1. bare TiN(100), reaction EtI → I* + C2H5* (EtI = iodoethane), 1.16 nm² cell, gas at 10 Pa: transition-state theory on optB88-vdW//r2SCAN+rVV10 (remark: r2SCAN+rVV10 missed its lab check on sticking probabilities; no saddle was found; the product can fall back, so it assumes a further step that takes 1 s) log₁₀ of the net reaction rate per surface site (s⁻¹) at 150 °C, side reactions ignored 4.3, log₁₀ of the net reaction rate per surface site (s⁻¹) at 250 °C, side reactions ignored 4.3, log₁₀ of the net reaction rate per surface site (s⁻¹) at 350 °C, side reactions ignored 3.0, log₁₀ of the net reaction rate per surface site (s⁻¹) at 450 °C, side reactions ignored 0.9
2. chlorinated (-111) face of monoclinic-phase HfO2 with 2.3 singly coordinated and 6.9 bridging Cl ligands per nm², reaction Cl* + HfCp(NMe2)3 → NMe2* + Hf(C5H5)Cl(NMe2)2 (HfCp(NMe2)3 = (cyclopentadienyl)tris(dimethylamido)hafnium), 1.31 nm² supercell, gas pressure 10 Pa: transition-state theory on HSE06-D3(BJ)//r2SCAN+rVV10 (remark: not checked against measurements; includes the strain of a crowded layer) Arrhenius activation energy for product desorption into the gas phase at 250 °C 0.81 eV, decadic logarithm of the rate constant for release of the gaseous product from the surface in s⁻¹ at 250 °C 10.2
3. pristine W(110), tetrakis(dimethylamido)hafnium adsorbed on a full inhibitor layer of butylsilane (bound by SiH3(nBu) → SiC4H11* + ½ H2; 4.7 per nm²), 1.48 nm² supercell, gas pressure 10 Pa: transition-state theory on r2SCAN+rVV10 (remark: not checked against measurements; with estimated vibrations) log10(θ) at adsorption-desorption equilibrium for the intact molecule, 250 °C, reactions ignored -10.1
4. bare Ru(0001), reaction Ru(tmm)(CO)3 → C7H5O3Ru* + H* (by C-H scission; Ru(tmm)(CO)3 = tricarbonyl(trimethylenemethane)ruthenium) at a full inhibitor layer of FC6H4NH2 (bound by FC6H4NH2 → C6H5NF* + ½ H2; 2.5 per nm²), 1.57 nm² cell, gas at 10 Pa: transition-state theory on optB88-vdW//r2SCAN+rVV10 (remark: not checked against measurements; from a constrained structure, not a true saddle; the top may be a constrained point on the way into the layer; with estimated vibrations) log10 of the first-order rate constant for reaction of the adsorbed species, in s⁻¹, at 250 °C -3.5, log10(k_rev/s⁻¹) at 250 °C 6.1, lg of the reactive collision probability at the surface at 250 °C -14.5
5. amorphous SiO2 with 4.1 OH/nm², reaction O-H* + SiHCl3 → O-SiHCl2* + HCl, 1.45 nm² supercell, gas pressure 10 Pa: transition-state theory on ωB97M-V//r2SCAN+rVV10 (remark: r2SCAN+rVV10 missed its lab check on sticking probabilities; a lower path may exist; one patch of a glass that a learned potential made; the adsorbed and transition states count from slightly different forms of the surface; the reference surface relaxed to a lower form; the slab has a lower form) activation energy of the reaction from the adsorbed state, from the local Arrhenius slope at 250 °C 0.89 eV
6. pristine Cu(111), reaction [C6H5FN]* + HfCl4 → Cl* + [C6H5FN]HfCl3 at a full inhibitor layer of FC6H4NH2 (bound by FC6H4NH2 → C6H5NF* + ½ H2; 5.4 per nm²), less one molecule per cell,, 1.48 nm² surface unit cell: r2SCAN+rVV10 (remark: not checked against measurements; a lower path may exist; from a constrained structure, not a true saddle; the top may be a constrained point on the way into the layer) transition-state energy referenced to the reactants at infinite separation 0.71 eV